{"compound": "ScAlO3", "space_group": "Pm-3m", "method": "MS2", "direction-averaged hole mass mh (harmonic mean) [m0]": 0.664}
{"compound": "VCrPt2", "space_group": "#123", "system": "3 + 3 superlattice", "method": "DFT-PBEsol", "ΔEf [eV per atom]": -0.3}